Simulation summary

Q: What does r2SCAN+rVV10 shifted to the HSE06 gap give for Cs2AgAuCl6 [I4/mmm, #139]?
A: The index of refraction at 589 nm is 1.63.